formula  symmetry  case  theory  remark  result  lab value
hexagonal CrMo2CN2  P-6m2  (11-20)-oriented surface, 7.0 Å film  BLYP  -  WF 3.9 eV  -
monoclinic Cd2Zn4SSe5  Cm  -  GW (G₀W₀@r2SCAN)  -  calculated E_g 2.1 eV  -
tetragonal GaSb  I-4m2  (1 0 0)-oriented surface, 8.2 Å film  HSE06  -  DOS near E_F (about ±0.2 eV) 0.312 states/eV per atom  -
tetragonal K2PtI6  P4/mnc  tellurium-on-iodine substitution (5-fold site), 1 in 24  HSE06  -  total spin magnetic moment of the cell 1 Bohr magnetons; largest single-site spin moment (m_max) 0.461 Bohr magnetons  -
CsKCd2Sb2  P-3m1  -  r²SCAN  -  average volume per atom 38 Å^3/atom  -
MnCo5Ga2  I4/mmm  (100) surface, 6.0 Å film  HISS  doubtful: it includes the strain energy of another functional's geometry  surface energy σ 1.2 J/m²  -
hexagonal Zr3RhPd2Al3  P-62m  (10-10)-oriented surface, 18.5 Å film  BEEF-vdW  doubtful: it includes the strain energy of another functional's geometry  surface energy σ 1.9 J/m²  -
tetragonal NiAu3  P4/mmm  neutral interstitial carbon, 32-atom cell, Au-rich  LDA  doubtful: it includes the strain energy of another functional's geometry  E_f 0.8 eV  -
tetragonal Zr2AuAg  I4/mmm  (1 0 0)-oriented surface, 10.6 Å film  r²SCAN  -  DOS near E_F (about ±0.2 eV) 1.194 states/eV per atom  -
orthorhombic TiRuIrSn  Imm2  -  PBEsol  -  DOS near E_F (about ±0.4 eV) 0.369 states/eV per atom; G_H 98.94 GPa; isotropic Young's modulus in the Voigt–Reuss–Hill (VRH) scheme 259.8 GPa; polycrystalline Poisson's ratio ν (Hill average) 0.313; v_L (polycrystal) 5.404 km/s; aggregate shear-wave velocity V_S 2.821 km/s  -
Cs3F2Cl  P-3m1  (10-10) surface, 15.2 Å film  HSE06  -  surface energy σ 0.3 J/m²  -
In4PAs2Sb  I-42m  -  r2SCAN+D3(BJ)  -  ΔE_f -0.3 eV/atom  -
ZrRhCuSi2  I-4m2  neutral Zr-on-Rh antisite, 25-atom cell  PBEsol  -  DOS near E_F (about ±0.4 eV) 0.466 states/eV per atom  -
cubic Fr2NaInF6  Fm-3m  (1 1 0)-oriented surface, 12.7 Å film  HISS  -  calculated E_g 7.8 eV  -
monoclinic ordered Ta0.4Nb0.6Ru  P2/m  neutral tantalum vacancy, 30-atom cell  HSE06  -  DOS near E_F (about ±0.4 eV) 0.482 states/eV per atom  -
tetragonal HfSnTe2  P4mm  -  rVV10  -  K_0 41 GPa  -
trigonal CoPd  P-3m1  (10-10)-oriented surface, 4.6 Å film  r²SCAN  -  DOS near E_F (about ±0.2 eV) 1.071 states/eV per atom; spin polarization near E_F -56.11 %; largest single-site spin moment (m_max) 2.146 Bohr magnetons  -
Nb3VGa2C2  P3m1  -  r²SCAN  -  ΔE_f -0.6 eV/atom  -
hexagonal Pt5Ni  P-62m  (10-10)-oriented surface, 16.3 Å film  HISS  doubtful: the run may have ended in a false, metastable or unconverged electronic or spin state  WF 5.1 eV  -
tetragonal YLu5Al2N2  I4/mmm  -  MACE-MPA-0 (machine-learned potential)  -  K_0 94 GPa  -
monoclinic YIrO4  P2_1/c  -  r²SCAN  -  a-axis lattice constant 7.548 Å; b-axis length 5.302 Å; c-axis lattice parameter 7.322 Å  -
Cs2SnCl2I2  I4/mmm  -  PBEsol+D3  -  hole effective mass (harmonic mean over directions) 0.280 m0  -
A15 Cr3Si  -  -  OFR2  -  calculated E_g 0.0 eV  band gap = 0 eV (A15, metallic, no gap)
orthorhombic Cu2HgSnSe2S2  Fmm2  -  HSE06  -  hole effective mass (harmonic mean over directions) 0.852 m0; E_mix (ref. Cu2HgSnSe4 and Cu2HgSnS4, both I-42m) 6.404 meV per atom  -